{"compound": "antipolar Pbca HfO2 (100) slab in vacuum (6 cation layers)", "system": "NH3 adsorbed on both surfaces at 1 per 26 Å² each, indexed to lattice parameters 10.0, 5.2 and 5.0 Å", "method": "r²SCAN+rVV10", "remark": "not checked against measurements", "in-plane surface stress τ in the direction of the 5.04 Å cell vector (positive in tension) [N/m]": -2.35, "diagonal component of the surface stress tensor perpendicular to the 5.04 Å lattice vector (tension taken as positive) [N/m]": 0.35, "surface shear stress magnitude along the 5.04 Å cell vector [N/m]": 0.00}